DFT results

[PBEsol] Rb2AcOsO6 in Fm-3m: lowest optical phonon at the zone centre (negative if imaginary) = 87.34 cm⁻¹
[BEEF-vdW] rhombohedral Sc2BiTe in R-3m: lowest optical phonon at the zone centre (negative if imaginary) = 97.07 cm⁻¹
[PBEsol] tetragonal La5As4Bi in I4/mmm: lowest optical phonon at the zone centre (negative if imaginary) = 35.83 cm⁻¹
[PET-MAD-S 1.6 (machine-learned potential)] trigonal Sc3AsS2 in P-3m1: lowest optical phonon at the zone centre (negative if imaginary) = 124.5 cm⁻¹